{"compound": "In-doped wurtzite AlN with In on 16.7% of cation sites", "system": "(0001) film, +2% biaxial strain, one Al40In8N48 SQS", "method": "r2SCAN+rVV10", "mean Bader charge on Al atoms [e]": 2.49, "mean Bader charge on In atoms [e]": 1.56, "mean Bader charge on N atoms [e]": -2.34}
{"compound": "Σ11 (113)[1-10] symmetric tilt grain boundary in CsCl-type IrAl", "method": "r2SCAN meta-GGA", "remark": "not checked against measurements", "E_GB [J/m²]": 1.444, "area-normalised excess volume [Å]": 0.50}
{"compound": "tetragonal (P42/nmc) Hf0.5Zr0.5O2 with Ge on 3.12% of the cation sites and uncompensated vacancies on 1.56% of the O sites", "system": "stress-free, one quasi-random Zr16Hf15GeO63 cell", "method": "HSE06 hybrid DFT", "remark": "not checked against measurements; the tetragonal cell is distorted, and is tetragonal only on average", "calculated bandgap energy (counting any defect levels) [eV]": 4.01}
{"compound": "O/TiN(111) (1 ML in bulk-continuation N sites, 1/3 of the O present as OH)", "system": "surface Ti atom (bonded to 3 O, and to 2 F of the adsorbate; 1.0 Å above the adsorbate-free surface's top heavy atom) beside reacted SF6 (split into F4S (with no bond to the surface) and 2 × F (on Ti)), at a coverage of 1.08/nm²", "method": "PBEsol ΔSCF on r2SCAN+rVV10 geometries", "remark": "its lab check passed, but had no case like this; an idealized termination; its calibration, in a metal, may not carry over; other products may be lower", "Ti 2p3/2 core-level binding energy relative to E_F (calibrated against one experimental peak) [eV]": 456.32}
{"compound": "the gas-phase dissociative ionization e⁻ + SiClBr → SiCl⁺ + Br + 2 e⁻", "method": "r2SCAN-D4//ωB97X-D3(BJ)", "remark": "not checked against measurements", "thermochemical threshold at 0 K [eV]": 11.26}
{"compound": "Si", "space_group": "#227", "system": "recoiling Si atom, 4 Si nearest neighbours, 144-atom supercell at 0 K, initial velocity ~3° from [311] and 32° from the vector to one of those neighbours, aimed to miss the Si atom 2.0 Å ahead by 1.2 Å", "method": "r2SCAN molecular dynamics", "remark": "not checked against measurements; the damage lies in a narrow window, as a stronger kick left none; may be too low, as the damage wasn't relaxed", "TDE for any surviving defect [eV]": 11.4}
{"compound": "an N dangling bond (backed by three Ga) near the interface of Si3N4 on the polar faces of GaN", "system": "1.0 Å into the GaN from interface 2, the N face, (000-1), of GaN against Si3N4", "method": "HISS", "remark": "one site in one model; the defect moves or rebonds away from this site; the same calculation in HSE06 failed its lab check on Si and SiC", "thermodynamic charge transition level ε(+1/-1) referenced to the GaN valence band maximum [eV]": 1.68}
{"compound": "low-density a-InGaZnO4 model with ρ = 5.53 g·cm⁻³", "system": "Ga atom (bonded to 4 O at 1.80 to 1.88 Å), undefected host, quenched structure no. 6", "method": "HSE06 on r2SCAN geometries", "remark": "such values missed their lab check; a learned potential made the glass", "⁷¹Ga quadrupole coupling constant (C_Q) [MHz]": 14.2}
{"compound": "charge-compensated Tb-doped tetragonal Hf0.5Zr0.5O2 (P42/nmc) with Tb on 12.5% of cation sites and vacancies on 3.12% of O sites", "system": "zero pressure, one Hf14Zr14Tb4O62 SQS", "method": "HSE06 hybrid DFT", "remark": "not checked against measurements; the tetragonal cell is distorted, and is tetragonal only on average; nearer to cubic than to tetragonal; 4f levels left out", "calculated bandgap energy (counting any defect levels) [eV]": 5.64}
{"compound": "amorphous InGaZnO_x (In/Ga/Zn molar ratio 3/1/2)", "system": "O atom (bonded to 2 In and 1 Ga; 3.79 Å from the defect) at interstitial H (charge +1; as a hydroxyl; nearest metals Ga at 2.7 Å, In at 2.8 Å, In at 2.8 Å, In at 2.8 Å and Zn at 2.9 Å)", "method": "LAK on r2SCAN geometries", "remark": "such values missed their lab check; a learned potential made the glass; includes a lasting rearrangement of the glass", "C_Q(¹⁷O) [MHz]": 4.02}
{"compound": "gas-phase reaction AlBr3 → AlBr2 + Br", "method": "ωB97M-V//PBE0-D3(BJ)", "remark": "not checked against measurements", "298 K enthalpy of reaction [kJ mol⁻¹]": 403.1}
{"compound": "gas-phase reaction BiH2(iPr) → BiH3 + propene", "method": "PBE0-D3(BJ)", "remark": "not checked against measurements", "molar enthalpy of reaction, Δ_rH_m, at 298 K [kJ mol⁻¹]": 98.5, "ΔS of reaction at T = 298 K and p = 1 bar [J/(mol K)]": 152}